Relaxed structures from a DFT study of Y on Ga's site at the threading mixed (a+c) dislocation in GaN (P63mc)

They can include metastable forms and reference structures, such as a clean host or a free molecule. Learned potentials proposed many of the starting structures, and made any amorphous part.

The defect in the dipole's cell (Ga335N336Y, charge -1, net moment 1 μB), relaxed in r2SCAN:
672
Lattice="19.2073 -19.3712 2.4399 18.9034 19.3712 -3.2153 0 0 10.3674" pbc="T T T"
N 16.974 11.997 -1.854
N 21.716 9.217 -1.77
N 23.348 11.995 -1.784
N 20.184 11.986 -1.744
N 15.534 14.844 -1.725
Ga 13.684 10.175 -1.564
N 18.766 14.772 -1.624
N 21.948 14.763 -1.618
Ga 28.044 7.447 -1.503
Ga 26.454 10.161 -1.366
N 20.655 17.541 -1.407
N 17.483 17.58 -1.404
Ga 16.9 10.125 -1.27
Ga 15.358 12.951 -1.294
Ga 24.915 7.424 -1.198
Ga 23.304 10.159 -1.172
Ga 24.947 12.915 -1.176
Ga 26.621 4.715 -1.126
Ga 18.549 7.356 -1.139
Ga 21.759 7.391 -1.083
Ga 20.12 10.136 -1.14
Ga 18.587 12.903 -1.107
Ga 21.786 12.908 -1.075
Ga 17.184 15.704 -0.956
Ga 20.333 4.617 -0.915
Ga 23.509 4.65 -0.94
Ga 20.386 15.676 -0.913
Ga 28.597 2.083 -0.796
Ga 25.456 1.914 -0.701
Ga 19.104 18.456 -0.685
Ga 35.376 1.009 -0.593
Ga 32.217 1.263 -0.598
Ga 19.137 1.829 -0.629
Ga 22.297 1.869 -0.639
Ga 30.334 -0.519 -0.492
Ga 27.365 -0.813 -0.36
N 32.569 4.786 -0.361
Ga 24.213 -0.887 -0.34
N 7.085 4.638 -0.28
Ga 12.853 0.541 -0.127
Ga 34.174 3.791 -0.1
N 10.36 4.574 -0.114
N 8.859 7.384 -0.073
Ga 9.89 0.843 0.034
Ga 6.745 0.914 0.046
Ga 3.586 0.923 0.065
N 10.515 10.182 0.072
N 31.397 -4.36 0.179
N 12.122 7.319 0.213
Ga 16.787 -3.797 0.314
Ga 29.498 -3.59 0.266
Ga 5.452 3.697 0.268
Ga 8.661 3.666 0.332
N 29.558 4.794 0.273
N 13.728 4.407 0.408
Ga 7.21 6.466 0.449
N 27.983 7.469 0.437
N 13.729 10.171 0.41
Ga 11.933 3.579 0.558
Ga 10.431 6.415 0.635
N 15.333 7.285 0.589
N 26.41 10.183 0.578
Ga 31.305 -6.276 0.694
N 12.204 -4.773 0.728
Ga 31.192 4.068 0.725
N 24.894 7.419 0.748
N 16.924 10.128 0.696
N 15.389 12.971 0.675
Ga 15.396 -6.587 0.834
N 26.595 4.689 0.816
N 18.567 7.335 0.824
N 20.121 10.138 0.817
N 23.284 10.168 0.778
N 24.903 12.947 0.773
N 10.646 -7.438 0.888
N 17.126 4.508 0.924
Ga 29.608 6.599 0.89
N 21.761 7.378 0.871
Ga 12.083 9.208 0.853
N 18.585 12.922 0.853
N 21.762 12.931 0.878
N 20.359 4.586 1.045
N 23.52 4.626 1.011
Ga 13.677 6.295 1.015
N 17.162 15.739 0.997
N 20.35 15.711 1.041
Ga 13.844 -9.27 1.077
N 33.513 -1.646 1.073
Ga 28.021 9.271 1.065
Ga 13.701 12.054 1.059
N 7.557 -7.388 1.242
Ga 13.845 -4.06 1.187
N 28.645 2.004 1.156
Ga 15.279 9.181 1.187
Ga 12.277 -6.585 1.338
N 9.233 -4.668 1.272
Ga 33.104 -3.553 1.257
N 32.237 1.34 1.342
N 16.006 1.643 1.348
N 19.161 1.785 1.33
N 22.323 1.838 1.318
N 25.485 1.879 1.256
Ga 26.504 6.531 1.316
Ga 24.882 9.249 1.346
N 19.064 18.501 1.269
N 30.304 -0.544 1.438
N 35.373 1.04 1.364
Ga 28.197 3.832 1.409
Ga 16.952 6.406 1.402
Ga 18.511 9.206 1.409
Ga 16.938 11.99 1.37
Ga 15.458 14.816 1.433
Ga 10.694 -9.242 1.504
N 6.175 -4.608 1.505
Ga 20.189 6.455 1.549
Ga 23.371 6.482 1.52
Ga 21.719 9.228 1.46
Ga 20.165 11.981 1.483
Ga 23.347 11.993 1.45
N 11.207 -1.987 1.565
N 24.225 -0.92 1.613
N 27.356 -0.847 1.588
Ga 15.595 3.518 1.577
Ga 21.921 14.749 1.61
Ga 18.724 14.752 1.589
N 8.07 -1.85 1.69
N 14.761 -1.364 1.702
N 17.894 -1.053 1.717
N 21.067 -0.96 1.651
Ga 18.805 3.658 1.74
Ga 25.134 3.736 1.678
Ga 9.169 -6.506 1.785
N 4.914 -1.83 1.772
Ga 35.163 -0.852 1.791
N 12.833 0.569 1.802
Ga 21.993 3.702 1.764
N 34.146 3.869 1.834
Ga 17.446 17.542 1.821
Ga 20.62 17.518 1.818
Ga 10.836 -3.823 1.853
N 23.004 -3.708 1.922
N 26.194 -3.672 1.938
Ga 32.123 -0.593 1.915
N 19.857 -3.746 2.01
N 3.607 0.945 2.019
N 6.768 0.94 2.001
N 9.904 0.882 1.985
Ga 23.96 0.954 2.033
Ga 27.145 1.035 1.973
Ga 30.352 1.444 2.027
N 23.079 -14.723 2.129
N 24.802 -6.463 2.146
Ga 7.777 -3.708 2.142
Ga 17.664 0.836 2.098
Ga 20.798 0.915 2.069
Ga 33.853 2.013 2.147
N 19.914 -14.71 2.203
N 24.827 -11.972 2.247
N 21.612 -6.487 2.177
N 29.437 -3.561 2.17
Ga 14.654 0.581 2.246
N 5.473 3.717 2.225
N 21.632 -11.978 2.271
N 23.263 -9.227 2.25
N 26.478 -9.208 2.3
N 28.042 -6.419 2.276
N 16.763 -3.88 2.25
Ga 4.648 -3.69 2.268
Ga 25.862 -1.791 2.347
Ga 29.024 -1.665 2.33
N 8.69 3.698 2.295
N 16.79 -14.649 2.4
N 18.476 -11.965 2.439
N 20.089 -9.246 2.357
N 18.467 -6.537 2.368
Ga 19.545 -1.88 2.43
Ga 22.701 -1.837 2.366
Ga 12.881 -1.397 2.405
Ga 9.714 -1.002 2.389
N 7.225 6.477 2.409
Ga 19.632 -18.44 2.547
Ga 16.387 -2.033 2.529
Ga 3.365 -0.921 2.505
Ga 6.534 -0.929 2.46
N 11.964 3.597 2.515
N 31.07 3.768 2.541
N 16.934 -9.255 2.622
Ga 24.636 -4.586 2.636
N 10.465 6.427 2.601
Ga 21.486 -15.679 2.735
N 31.344 -6.353 2.661
Ga 21.473 -4.622 2.675
Ga 27.859 -4.517 2.742
Ga 11.567 1.703 2.714
Ga 2.057 1.849 2.749
Ga 8.393 1.819 2.728
Ga 5.222 1.851 2.72
N 15.335 -11.934 2.762
Ga 23.229 -7.372 2.829
N 15.337 -6.559 2.773
N 29.546 6.54 2.828
N 12.118 9.194 2.827
Ga 18.351 -15.661 2.856
Ga 20.067 -12.913 2.949
Ga 23.225 -12.906 2.854
Ga 21.694 -10.152 2.935
Ga 24.87 -10.128 2.901
Ga 20.082 -7.41 2.945
Ga 26.433 -7.334 2.873
Ga 18.379 -4.683 2.852
Ga 7.101 4.609 2.942
Ga 32.675 4.685 2.885
Ga 28.079 -10.122 3.018
N 13.786 -9.24 3.017
N 13.726 -3.778 3.005
N 13.739 6.299 2.994
N 27.972 9.242 3.006
N 13.725 12.079 3.027
Ga 18.551 -10.161 3.121
Ga 29.672 -7.293 3.104
Ga 10.364 4.533 3.099
Ga 8.842 7.366 3.145
Ga 16.94 -12.882 3.189
N 12.204 -11.895 3.208
Ga 16.965 -7.44 3.235
N 15.312 9.177 3.158
N 12.215 -6.527 3.277
Ga 15.315 -4.721 3.328
Ga 31.308 -4.484 3.336
N 33.094 -3.559 3.255
N 28.097 3.744 3.347
N 26.448 6.489 3.26
N 24.856 9.232 3.292
Ga 10.463 10.162 3.287
N 16.966 12.005 3.337
N 10.638 -9.207 3.445
N 16.98 6.384 3.368
Ga 12.083 7.303 3.423
N 18.529 9.2 3.371
N 21.716 9.217 3.414
N 20.185 11.985 3.44
N 23.349 11.994 3.4
N 15.624 14.871 3.412
Ga 15.412 -10.143 3.454
N 15.54 3.524 3.519
Ga 29.701 4.742 3.518
N 20.18 6.431 3.506
N 23.338 6.451 3.471
N 18.8 14.771 3.549
Ga 13.831 -12.804 3.607
N 25.065 3.687 3.624
Ga 13.764 4.426 3.643
Ga 13.679 10.183 3.623
N 21.959 14.762 3.562
Ga 13.839 -7.446 3.674
N 9.109 -6.463 3.728
N 35.117 -0.818 3.738
N 18.764 3.626 3.698
N 21.942 3.661 3.718
Ga 28.044 7.446 3.68
N 10.74 -3.739 3.788
Ga 15.298 7.302 3.8
Ga 26.454 10.161 3.817
N 20.664 17.543 3.774
N 17.503 17.594 3.783
Ga 12.266 -10.11 3.876
N 32.085 -0.584 3.853
N 27.069 0.987 3.931
Ga 16.896 10.131 3.914
Ga 15.349 12.985 3.888
Ga 12.353 -4.728 3.974
N 17.614 0.793 4.048
N 20.741 0.866 4.023
N 23.891 0.904 3.988
N 30.286 1.342 3.966
Ga 18.547 7.358 4.044
Ga 24.915 7.424 3.985
Ga 20.12 10.136 4.043
Ga 23.304 10.159 4.011
Ga 24.948 12.915 4.007
Ga 10.711 -7.419 4.133
N 7.711 -3.658 4.087
N 33.843 2.088 4.095
Ga 17.082 4.563 4.137
Ga 26.62 4.715 4.057
Ga 21.758 7.391 4.101
Ga 18.59 12.905 4.075
Ga 21.787 12.908 4.108
N 4.598 -3.649 4.218
N 14.616 0.552 4.18
Ga 23.507 4.651 4.243
Ga 17.256 15.713 4.233
N 22.637 -1.888 4.319
N 25.792 -1.842 4.301
Ga 33.46 -1.761 4.267
N 28.928 -1.733 4.278
N 12.826 -1.324 4.341
N 9.655 -0.95 4.348
Ga 20.331 4.619 4.269
Ga 20.407 15.678 4.269
N 19.487 -1.936 4.385
N 6.477 -0.882 4.415
Ga 28.589 2.081 4.387
N 19.647 -18.414 4.503
Ga 7.582 -7.388 4.483
Ga 9.262 -4.692 4.516
N 16.382 -2.113 4.48
N 3.316 -0.878 4.459
Ga 22.291 1.871 4.544
Ga 25.446 1.919 4.479
Ga 19.123 18.465 4.5
N 21.405 -4.667 4.625
N 24.565 -4.628 4.591
Ga 35.343 0.973 4.578
Ga 32.204 1.248 4.585
Ga 15.983 1.721 4.569
Ga 19.133 1.83 4.555
N 21.5 -15.658 4.688
Ga 6.165 -4.623 4.741
N 27.746 -4.579 4.682
Ga 30.307 -0.536 4.699
N 11.504 1.786 4.672
N 2.011 1.892 4.702
N 5.18 1.891 4.674
N 8.354 1.866 4.685
N 18.35 -15.635 4.804
N 23.229 -12.894 4.808
N 23.194 -7.395 4.782
N 26.41 -7.363 4.835
N 18.294 -4.742 4.796
Ga 11.154 -2.072 4.799
Ga 24.191 -0.883 4.842
Ga 27.319 -0.796 4.816
N 32.571 4.782 4.821
N 20.055 -12.9 4.898
N 21.673 -10.154 4.885
N 24.865 -10.133 4.858
N 20.03 -7.433 4.892
Ga 8.037 -1.883 4.916
Ga 14.732 -1.281 4.939
Ga 17.872 -0.99 4.939
Ga 21.04 -0.921 4.878
N 7.083 4.635 4.904
N 28.084 -10.143 4.982
Ga 4.882 -1.852 5
N 16.91 -12.86 5.13
N 18.512 -10.163 5.066
N 29.651 -7.364 5.067
Ga 12.852 0.541 5.057
Ga 34.171 3.779 5.082
N 10.359 4.573 5.07
N 8.854 7.379 5.112
N 16.893 -7.472 5.178
N 30.919 -4.551 5.158
Ga 19.838 -3.708 5.244
Ga 22.965 -3.676 5.152
Ga 26.123 -3.637 5.168
Ga 9.889 0.843 5.218
Ga 3.58 0.922 5.248
Ga 6.742 0.914 5.23
Ga 18.107 -17.5 5.267
N 15.194 -4.813 5.265
Ga 29.292 -3.552 5.286
N 10.501 10.163 5.261
Ga 19.959 -14.753 5.438
Ga 23.11 -14.752 5.358
N 15.356 -10.16 5.395
Ga 21.608 -6.462 5.409
Ga 24.778 -6.436 5.371
N 12.122 7.316 5.397
N 13.765 -12.841 5.546
Ga 21.66 -11.991 5.505
Ga 24.835 -11.982 5.473
Ga 23.267 -9.219 5.48
Ga 26.462 -9.202 5.522
Ga 27.994 -6.387 5.492
Ga 16.782 -3.797 5.498
Ga 5.449 3.695 5.452
Ga 8.66 3.665 5.516
N 29.559 4.796 5.456
Ga 16.861 -14.707 5.64
Ga 20.114 -9.24 5.594
N 13.764 -7.481 5.614
Ga 18.487 -6.51 5.609
N 13.728 4.406 5.591
Ga 7.207 6.463 5.634
N 27.984 7.469 5.62
N 13.735 10.166 5.595
Ga 18.526 -11.987 5.678
Ga 11.932 3.578 5.742
N 12.204 -10.138 5.815
Ga 31.21 -6.341 5.837
Ga 10.43 6.414 5.818
N 15.334 7.283 5.773
N 26.411 10.183 5.762
Ga 16.982 -9.267 5.864
N 12.204 -4.773 5.912
Ga 31.193 4.068 5.907
N 24.893 7.419 5.931
N 16.924 10.13 5.88
N 15.389 12.998 5.858
Ga 15.402 -11.973 6.003
Ga 15.394 -6.587 6.018
N 26.594 4.692 5.999
N 18.567 7.336 6.008
Ga 12.085 9.206 6.033
N 20.122 10.136 6
N 23.284 10.167 5.961
N 18.593 12.922 6.035
N 24.905 12.946 5.956
N 10.645 -7.439 6.072
N 17.125 4.508 6.108
Ga 29.609 6.6 6.073
N 21.761 7.378 6.055
N 21.765 12.93 6.062
N 33.573 -1.563 6.227
N 20.357 4.586 6.229
N 23.517 4.629 6.194
Ga 13.677 6.294 6.199
Ga 28.022 9.271 6.249
Ga 13.691 12.058 6.231
N 17.241 15.745 6.192
N 20.379 15.713 6.225
Ga 13.843 -9.271 6.26
N 28.642 2.011 6.338
N 7.557 -7.389 6.425
Ga 13.844 -4.06 6.372
N 25.474 1.89 6.437
Ga 15.28 9.179 6.37
Ga 12.273 -11.936 6.451
Ga 12.277 -6.585 6.521
N 9.234 -4.668 6.456
N 35.388 1.077 6.535
N 32.241 1.359 6.523
N 16.005 1.643 6.531
N 19.159 1.785 6.514
N 22.319 1.84 6.501
Ga 26.504 6.533 6.5
Ga 24.883 9.249 6.53
Ga 16.937 11.994 6.544
N 19.091 18.51 6.453
N 30.308 -0.525 6.626
Ga 28.198 3.839 6.59
Ga 16.953 6.405 6.586
Ga 18.511 9.207 6.592
Ga 21.72 9.228 6.644
Ga 23.35 11.991 6.634
Ga 10.694 -9.242 6.688
N 6.179 -4.609 6.688
Ga 33.434 -3.428 6.656
N 11.207 -1.986 6.749
Ga 20.188 6.456 6.732
Ga 23.37 6.484 6.704
Ga 20.168 11.978 6.666
Ga 15.562 14.829 6.686
N 21.061 -0.96 6.835
N 24.21 -0.915 6.796
N 27.313 -0.805 6.761
Ga 15.594 3.518 6.761
Ga 18.768 14.748 6.784
Ga 21.937 14.747 6.796
N 8.071 -1.85 6.873
N 14.76 -1.365 6.885
N 17.891 -1.053 6.901
Ga 18.804 3.658 6.924
Ga 21.991 3.704 6.948
Ga 25.131 3.743 6.862
Ga 9.169 -6.506 6.969
Ga 10.836 -3.823 7.037
N 4.918 -1.83 6.955
Ga 35.208 -0.797 6.977
N 12.833 0.57 6.986
N 34.146 3.879 7.017
Ga 20.637 17.519 7.004
Ga 17.48 17.553 7.005
N 22.986 -3.707 7.107
N 26.143 -3.662 7.129
Ga 32.14 -0.57 7.091
N 18.057 -17.453 7.218
N 19.85 -3.747 7.194
N 29.245 -3.447 7.192
N 3.611 0.948 7.203
N 6.769 0.941 7.184
N 9.904 0.883 7.169
Ga 23.955 0.958 7.217
Ga 27.131 1.062 7.16
Ga 30.357 1.46 7.211
N 23.075 -14.725 7.313
N 24.794 -6.462 7.33
Ga 7.78 -3.708 7.325
Ga 17.663 0.836 7.282
Ga 20.796 0.915 7.254
Ga 33.86 2.024 7.333
N 19.906 -14.718 7.386
N 24.826 -11.973 7.431
N 23.26 -9.229 7.434
N 21.608 -6.488 7.361
N 16.76 -3.881 7.434
Ga 14.654 0.581 7.43
N 5.476 3.721 7.409
N 21.629 -11.981 7.455
N 20.087 -9.248 7.541
N 26.477 -9.205 7.485
N 28.035 -6.393 7.463
Ga 4.655 -3.689 7.45
Ga 25.848 -1.78 7.532
Ga 28.968 -1.606 7.482
N 8.691 3.7 7.478
N 16.785 -14.656 7.583
N 18.474 -11.969 7.623
N 18.465 -6.538 7.552
Ga 19.541 -1.88 7.615
Ga 22.694 -1.836 7.551
Ga 12.88 -1.397 7.589
Ga 9.714 -1.001 7.573
Ga 6.536 -0.928 7.643
N 7.231 6.486 7.594
Ga 19.619 -18.447 7.73
Ga 16.386 -2.034 7.714
Ga 3.372 -0.918 7.688
N 11.964 3.598 7.699
N 31.069 3.772 7.724
N 16.934 -9.257 7.806
N 31.322 -6.427 7.819
Ga 24.614 -4.586 7.825
N 10.466 6.431 7.785
Ga 21.482 -15.682 7.919
N 15.335 -11.936 7.946
Ga 21.464 -4.623 7.86
Ga 27.827 -4.476 7.909
Ga 11.567 1.704 7.898
Ga 8.393 1.821 7.912
Ga 2.063 1.854 7.932
Ga 5.225 1.853 7.903
Ga 18.342 -15.674 8.036
Ga 23.223 -12.908 8.037
Ga 23.226 -7.374 8.012
N 15.336 -6.56 7.956
Ga 18.375 -4.684 8.037
N 29.546 6.541 8.012
N 12.122 9.197 8.007
Ga 20.063 -12.918 8.132
Ga 21.692 -10.154 8.119
Ga 24.869 -10.127 8.084
Ga 20.08 -7.412 8.129
Ga 26.432 -7.327 8.05
Ga 7.104 4.615 8.126
Ga 32.675 4.688 8.069
Ga 28.071 -10.129 8.207
N 13.786 -9.241 8.2
Y 31.238 -4.215 8.23
N 13.725 -3.779 8.189
N 13.739 6.3 8.178
N 27.972 9.243 8.19
N 13.744 12.062 8.212
Ga 18.549 -10.164 8.305
Ga 29.669 -7.314 8.284
Ga 10.364 4.536 8.283
Ga 8.85 7.38 8.33
N 15.317 9.173 8.342
Ga 16.939 -12.887 8.372
N 12.205 -11.896 8.392
Ga 16.964 -7.441 8.419
N 26.448 6.489 8.444
N 12.215 -6.528 8.461
Ga 15.314 -4.722 8.513
N 28.098 3.745 8.529
N 24.855 9.233 8.476
Ga 10.491 10.196 8.472
Ga 15.412 -10.145 8.637
N 10.638 -9.208 8.629
N 33.389 -3.371 8.591
N 16.982 6.382 8.552
Ga 12.082 7.306 8.606
N 18.532 9.198 8.554
N 15.54 3.523 8.703
Ga 29.701 4.744 8.702
N 20.181 6.43 8.69
N 23.338 6.451 8.655
Ga 13.832 -12.806 8.79
N 25.068 3.685 8.809
Ga 13.764 4.426 8.826
Ga 13.839 -7.447 8.858
N 9.11 -6.464 8.912
N 35.193 -0.744 8.926
N 18.766 3.625 8.883
N 21.944 3.659 8.903
N 10.741 -3.739 8.972
N 32.124 -0.568 9.03
Ga 15.299 7.299 8.984
Ga 12.267 -10.11 9.059
N 27.083 0.983 9.122
Ga 12.353 -4.729 9.158
N 17.617 0.793 9.232
N 20.746 0.865 9.207
N 23.9 0.902 9.173
N 30.301 1.357 9.152
Ga 10.711 -7.419 9.317
N 7.715 -3.658 9.271
N 33.857 2.102 9.283
Ga 17.083 4.562 9.321
N 4.608 -3.649 9.401
N 14.618 0.551 9.363
N 22.654 -1.887 9.505
N 25.826 -1.84 9.489
N 28.989 -1.743 9.454
Ga 33.571 -1.664 9.488
N 12.828 -1.324 9.525
N 9.657 -0.95 9.532
N 19.495 -1.935 9.569
N 3.328 -0.875 9.642
N 6.482 -0.881 9.599
N 19.653 -18.406 9.686
Ga 7.583 -7.389 9.666
Ga 9.264 -4.693 9.7
N 16.385 -2.112 9.664
N 21.425 -4.663 9.811
N 24.618 -4.62 9.783
Ga 15.985 1.72 9.753
N 21.503 -15.654 9.872
Ga 6.171 -4.624 9.925
N 27.914 -4.548 9.899
N 11.506 1.786 9.856
N 2.02 1.897 9.886
N 5.184 1.893 9.858
N 8.356 1.867 9.868
N 18.355 -15.623 9.985
N 23.232 -12.89 9.991
N 24.873 -10.125 10.041
N 23.206 -7.388 9.966
N 26.434 -7.347 10.016
N 18.302 -4.74 9.981
Ga 11.156 -2.072 9.983
N 20.058 -12.895 10.081
N 21.678 -10.15 10.069
N 20.036 -7.43 10.075
Ga 8.04 -1.883 10.1
Ga 14.734 -1.281 10.123
Ga 17.878 -0.991 10.123
Ga 21.05 -0.922 10.062
N 18.514 -10.16 10.249
N 28.102 -10.119 10.172
Ga 4.89 -1.852 10.185
N 16.911 -12.856 10.313
N 29.716 -7.293 10.263
Ga 22.994 -3.675 10.336
Ga 18.119 -17.483 10.45
N 16.896 -7.47 10.361
N 15.197 -4.812 10.45
Ga 19.85 -3.707 10.427
Ga 26.199 -3.632 10.351
Ga 23.113 -14.748 10.542
Ga 19.963 -14.747 10.621
N 15.357 -10.158 10.578
Ga 21.616 -6.461 10.593
Ga 24.793 -6.432 10.557
N 13.765 -12.838 10.73
Ga 21.663 -11.987 10.688
Ga 24.839 -11.976 10.657
Ga 23.272 -9.214 10.664
Ga 26.47 -9.192 10.707
Ga 28.022 -6.388 10.681
Ga 16.863 -14.702 10.824
Ga 20.117 -9.237 10.778
N 13.765 -7.48 10.798
Ga 18.49 -6.509 10.793
Ga 18.528 -11.984 10.862
N 12.204 -10.137 10.999
Ga 16.983 -9.266 11.047
Ga 15.402 -11.971 11.187
Ga 12.273 -11.934 11.635
N 18.081 -17.429 12.404
